MACE-MPA-0 (machine-learned potential) run on ZrTa4Mo (Amm2) finished: bulk modulus = 173 GPa
DFT (r2SCAN) run on LaTlSe2 (R-3m) finished: Debye characteristic temperature from elastic data = 185.9 K
PET-OMat-S (machine-learned potential) run on HgBe7S6Se2 (P3m1) finished: E_form = -0.82 eV atom⁻¹
DFT (r2SCAN) run on WC-type vanadium carbide finished: DOS within ~0.2 eV of EF = 0.346 states/eV per atom, avg. Fermi velocity vF = 3.788 10⁵ m/s, spin polarization near EF = 10.27 %, VRH shear modulus G = 160.5 GPa, isotropic Young's modulus in the Voigt–Reuss–Hill (VRH) scheme = 405.9 GPa, C11 = 494.1 GPa; vs experimental value: VC (Fm-3m): shear modulus 157 GPa (298 K), Young's modulus 434 GPa (297 K)
DFT (PBEsol) run on Ni2CuPb (Fm-3m) finished: lowest optical-branch frequency at the BZ center (negative for an imaginary mode) = 141.9 1/cm
mTASK run on SrMg2Ir4Si4 (I-42m), -2% uniaxial strain along [100] finished: DOS within ~0.4 eV of EF = 0.341 states/eV per atom
optB86b-vdW run on Nb6AlIn (Pm-3) finished: DOS within ~0.2 eV of EF = 1.409 states/eV per atom
DFT (PBEsol) run on Pu2Rh2In (P4/mbm) finished: unit-cell edge length a = 7.417 Å, cell length c = 3.666 Å, volumetric mass density = 13.32 g/cc, average nearest-neighbour interatomic distance = 2.781 Å, minimum first-shell distance around Pu = 2.759 Å, longest Pu–neighbour distance in the first coordination sphere = 2.909 Å
PET-OMAD-S (machine-learned potential) run on Hg3HfSe2Br6 (P21/c), +2.25% shear strain between [100] and [010] finished: E_strained − E_unstrained = 0.538 meV per atom, σ_shear = 0.267 GPa
ωB97X run on LiInO2 (lithium indium oxide) (R-3m) finished: cell volume per atom = 13.5 Å3/atom
MS0 run on MgV3N (Pm-3m) finished: DOS within ~0.2 eV of EF = 0.784 states/eV per atom, spin polarization near EF = 10.60 %, highest spin moment of any atom = 0.918 μ_B
DFT (PBEsol) run on FeCo4Ni8 (C2/m), pressurized to 8 GPa (remark: doubtful: the average over energy may be far from the value at the Fermi level itself, and can even change the other way) finished: DOS within ~0.4 eV of EF = 1.115 states/eV per atom
HSE06+D3 run on SO2Cl2 (sulfuryl chloride) (Fdd2), pressurized to 1 GPa finished: longest O–neighbour distance in the first coordination sphere = 1.408 Å, dilatation ΔV/V = -9.023 %
DFT (PBEsol) run on CsKO2 (C2/c) finished: conduction-band effective mass = 0.95 m_0
EAM (force field) run on CuPtNi2Al2 (Amm2), -1.6% uniaxial strain along [001] finished: E_strained − E_unstrained = 0.685 meV per atom, axial stress under uniaxial loading (tensile positive) = -0.985 GPa
HISS run on VCo4Al3 (P4/mmm) (remark: doubtful: the cell isn't fully relaxed) finished: net magnetization = 0.65 μB per atom
hybrid DFT (HSE06) run on La4CoNi3O10 (P-1) finished: net magnetization = 0.28 μB per atom
DFT (r2SCAN) run on SrPd5Ga2 (Immm), +2.4% (100) biaxial strain finished: DOS within ~0.2 eV of EF = 0.302 states/eV per atom, E_strained − E_unstrained = 10.68 meV per atom, mean in-plane normal stress in the tension-positive convention = 3.756 GPa
MS1 run on Ga2Al4AsBi5 (P3m1) finished: calculated Eg = 0.00 eV
DFT (PBEsol) run on Ti2W7 (P-3m1), +2.4% [1-100] uniaxial strain finished: cell volume per atom = 15.7 Å3/atom
DFT (LDA) run on Pb4SSe3 (Cmmm) finished: calculated Eg = 0.00 eV
DFT (PBEsol) run on Pd4Cu3Ga (Cmmm), Cmmm order with 42% unlike pairs finished: volumetric mass density = 10.78 g/cc, average nearest-neighbour interatomic distance = 2.565 Å, unit-cell edge length a = 5.959 Å, b lattice parameter = 11.95 Å, cell length c = 5.933 Å
DFT (r2SCAN) run on CoNi2Rh3Al6 (Pm) finished: E_form = -0.88 eV atom⁻¹
SCAN run on Al6Si5 (R-3c), pressurized to 5 GPa finished: calculated Eg = 0.70 eV